Al₃BC₃ (P6₃cm), at 300 K; r2SCAN meta-GGA; frequency at 50% cumulative lattice thermal conductivity for 100 nm grains 165 cm⁻¹; frequency at 90% cumulative lattice thermal conductivity for 100 nm grains 324 cm⁻¹